Simulation summary

CCO(ads) → C2(ads) + O(ads) on Mo(110) at an O precoverage of 10.7 nm⁻², cell cross-section 1.12 nm^2 by rev-vdW-DF2 (remark: this method missed its lab check on clean surfaces' barriers; the layer rearranges into a higher form than its reference, and a lower one may exist; the layer has a lower arrangement that the search missed; the barrier may be too high, as the path starts above the reactants' lowest state) → E_a,rev (from separately adsorbed products) 2.15 eV
reaction O2* → 2 O* on Ru(0001) precovered with 1.3 chd per nm², 1.59 nm² cell, chd: 1,3-cyclohexadiene by rev-vdW-DF2 (remark: this method missed its lab check on clean surfaces' barriers; the search may have missed a lower arrangement of the layer; the saddle is mainly another motion than the bond's breaking) → E_a,rev (from separately adsorbed products) 3.76 eV
Rh(CO)4* → Rh(CO)3* + CO* on Rh(111) with 4.0 CO/nm² preadsorbed, cell cross-section 1.01 nm^2 by optB88-vdW//rev-vdW-DF2 (remark: the same calculation in rev-vdW-DF2 missed its lab check on clean surfaces' barriers) → E_a,rev (from separately adsorbed products) 0.50 eV